Simulation summary

We ran r2SCAN meta-GGA on rock salt AlN with C on 4.17% of the anion sites and O on 4.17% of the anion sites (Al48C2N44O2 cell at its equilibrium lattice parameters) (remark: not checked against measurements) and found that its a-axis lattice parameter is 4.049 angstrom.
When gaseous BI2CH3 is calculated with ωB97X-D3(BJ), the μ_tot is 1.39 D.
When an ordered monolayer of the phosphonic acid C18H39O3P (R-PO(OH)2 → RPO3H* + ½ H2, R = octadecyl) on bare Ru(0001) (3.97 molecules per nm², 1 per cell) is calculated with rev-vdW-DF2 (remark: this kind of calculation missed its lab check; such changes were mostly too negative), the work function shift ΔΦ on coating is -2.56 eV.
When randomly placed Sb atoms on Mo sites in Mo in Im-3m (12.0 per 100 lattice sites) is calculated with r2SCAN on PBEsol geometries, the DOS at EF is 0.53 states/(eV atom).
We ran binary-encounter-Bethe (BEB) theory on G0W0 levels//ωB97X-D3(BJ) on gaseous Al(iBu)2 (name: diisobutylaluminium) (remark: not checked against measurements) and found that its total cross section for ionization by electron impact at 8 eV is 0.232 Å², its total cross section for ionization by electron impact at 10 eV is 0.804 Å², its total cross section for ionization by electron impact at 12 eV is 1.67 Å², its total cross section for ionization by electron impact at 15 eV is 4.82 Å², its total cross section for ionization by electron impact at 20 eV is 11.3 Å² and its total cross section for ionization by electron impact at 30 eV is 20.3 Å².
When a surface O atom (bonded to Mo of the adsorbate; 4.3 Å above the adsorbate-free surface's top heavy atom) beside reacted MoF6 (split into F5MoO (with O from the slab, on Hf) and F (on Hf)) on hydroxyl-covered monoclinic HfO2(001) with a bridging OH density of 7.6 × 10¹⁴ cm⁻² (areal coverage of 0.95 per square nanometer) is calculated with r2SCAN ΔSCF on r2SCAN+rVV10 geometries (remark: its lab check passed, but had no case like this; other products may be lower; less sure, as electrons probably drifted into a level that the hole pulls down), the O 1s binding energy (referenced to the vacuum level of the adsorbate-free surface, calibrated to one measured line) is 537.50 eV, the XPS chemical shift of O 1s from the substrate component is 2.20 eV and the O 1s XPS shift due to final-state effects, measured from the substrate's own peak is 0.37 eV.
We ran transition-state theory on HSE06-D3(BJ)//r2SCAN+rVV10 on the reaction O-H* + AlMe2(OiPr) → O-AlMe(OiPr)* + CH4 (first ligand exchange) on Si(100)-(2×1), with one OH and one H on each dimer, and every OH on the same side of the row (1.18 nm² cell) (remark: r2SCAN+rVV10 missed its lab check on barriers) and found that its log10 of the rate constant (s⁻¹) for reaction from the adsorbed state at 100 °C is 3.0, its log10 of the rate constant (s⁻¹) for reaction from the adsorbed state at 200 °C is 5.0, its log10 of the rate constant (s⁻¹) for reaction from the adsorbed state at 300 °C is 6.3 and its log10 of the rate constant (s⁻¹) for reaction from the adsorbed state at 400 °C is 7.2.
When a short-circuited TiN(111)/ZrO2(001)/TiN(111) capacitor with a polar Pca2_1 film and Ti-terminated electrodes (8 cation planes thick, rock-salt TiN strained to fit the film, abrupt single-domain model, polarization counted from cubic fluorite, with 1/2 F added for each outermost cation at its top interface, polarized toward the top interface) is calculated with LDA on r2SCAN+rVV10 geometries (remark: the same calculation in HSE06 missed its lab check), the electron barrier height for polarization directed away from the interface is 0.70 eV, the n-type Schottky barrier with polarisation pointing towards the interface is 0.69 eV, the hole injection barrier at the electrode from which the polarization points away is 3.13 eV and the Φp (P pointing toward the interface) is 3.14 eV.